Computed values

Br⁺ fragment ion production via e⁻ + RuBr4 → RuBr3 + Br⁺ + 2e⁻ in the gas phase by CCSD(T)//ωB97X-D3(BJ) (remark: not checked against measurements) → thermochemical threshold energy at 0 K 13.71 eV
gas-phase dissociative ionization e⁻ + Ta(O)H(OiPr)2 → Ta(O)H(OiPr)⁺ + OiPr + 2 e⁻ by PBE0-D3(BJ)//ωB97X-D3(BJ) (remark: not checked against measurements) → thermochemical threshold energy at 0 K 12.54 eV